HSE06 + spin-orbit coupling run on monoclinic MoO4Zn, free holes finished: Seebeck coefficient at 900 K (doping 1e+18 per cm³) = 844 μV/K, Seebeck coefficient at 900 K (doping 1e+19 per cm³) = 646 μV/K, Seebeck coefficient at 900 K (doping 1e+20 per cm³) = 448 μV/K, Seebeck coefficient at 900 K (doping 1e+21 per cm³) = 250 μV/K
r2SCAN + spin-orbit coupling run on terlinguaite (ClHg2O), free holes finished: Seebeck coefficient at 900 K (doping 1e+18 per cm³) = 755 μV/K, Seebeck coefficient at 900 K (doping 1e+19 per cm³) = 556 μV/K, Seebeck coefficient at 900 K (doping 1e+20 per cm³) = 359 μV/K, Seebeck coefficient at 900 K (doping 1e+21 per cm³) = 164 μV/K
r2SCAN + spin-orbit coupling run on As2BiS4 (P1), free holes (remark: The undoped crystal's own electrons and holes change the coefficient by 10 μV/K or more up to 10¹⁸ per cm³ at 900 K, and the second set's often at heavier doping and lower temperature too. Those values hang on the gap, and on giving electrons and holes the same relaxation time. r2SCAN usually makes a gap too narrow. HSE06 gives these bands a gap of 1.36 eV) finished: Seebeck coefficient at 900 K (doping 1e+18 per cm³) = 284 μV/K, Seebeck coefficient at 900 K (doping 1e+19 per cm³) = 517 μV/K, Seebeck coefficient at 900 K (doping 1e+20 per cm³) = 329 μV/K, Seebeck coefficient at 900 K (doping 1e+21 per cm³) = 138 μV/K
r2SCAN + spin-orbit coupling run on Sc-Pt-Bi compound ScPtBi (F-43m), n-type conduction (remark: The undoped crystal's own electrons and holes change the coefficient by 10 μV/K or more up to 10¹⁹ per cm³ at 300 K, up to 10²⁰ at 600 K and up to 10²⁰ at 900 K, and the second set's often at heavier doping and lower temperature too. Those values hang on the gap, and on giving electrons and holes the same relaxation time. HSE06 gives these bands no gap) finished: Seebeck coefficient at 900 K (doping 1e+18 per cm³) = -7 μV/K, Seebeck coefficient at 900 K (doping 1e+19 per cm³) = -25 μV/K, Seebeck coefficient at 900 K (doping 1e+20 per cm³) = -136 μV/K, Seebeck coefficient at 900 K (doping 1e+21 per cm³) = -128 μV/K
r2SCAN + spin-orbit coupling run on open-framework Si (Si24) (Cmcm), free holes (remark: The undoped crystal's own electrons and holes change the coefficient by 10 μV/K or more up to 10¹⁹ per cm³ at 900 K, and the second set's often at heavier doping and lower temperature too. Those values hang on the gap, and on giving electrons and holes the same relaxation time. r2SCAN usually makes a gap too narrow. HSE06 gives these bands a gap of 1.03 eV) finished: Seebeck coefficient at 900 K (doping 1e+18 per cm³) = 160 μV/K, Seebeck coefficient at 900 K (doping 1e+19 per cm³) = 330 μV/K, Seebeck coefficient at 900 K (doping 1e+20 per cm³) = 160 μV/K
r2SCAN + spin-orbit coupling run on BaF6Ge2 (C2/c), n-type conduction finished: Seebeck coefficient at 900 K (doping 1e+18 per cm³) = -793 μV/K, Seebeck coefficient at 900 K (doping 1e+19 per cm³) = -595 μV/K, Seebeck coefficient at 900 K (doping 1e+20 per cm³) = -396 μV/K, Seebeck coefficient at 900 K (doping 1e+21 per cm³) = -196 μV/K
r2SCAN + spin-orbit coupling run on lanthanum tantalum oxide La3TaO7 (P-1), n-type conduction finished: Seebeck coefficient at 900 K (doping 1e+18 per cm³) = -739 μV/K, Seebeck coefficient at 900 K (doping 1e+19 per cm³) = -540 μV/K, Seebeck coefficient at 900 K (doping 1e+20 per cm³) = -342 μV/K, Seebeck coefficient at 900 K (doping 1e+21 per cm³) = -144 μV/K
HSE06 + spin-orbit coupling run on magnesium molybdenum nitride Mg3MoN4 (C2/m), free holes finished: Seebeck coefficient at 900 K (doping 1e+18 per cm³) = 647 μV/K, Seebeck coefficient at 900 K (doping 1e+19 per cm³) = 450 μV/K, Seebeck coefficient at 900 K (doping 1e+20 per cm³) = 257 μV/K, Seebeck coefficient at 900 K (doping 1e+21 per cm³) = 106 μV/K